Simulation summary

Ta5Bi2Te2 (space group P4/mmm) by r²SCAN+rVV10 -> shear modulus 34 GPa, Young's modulus 86 GPa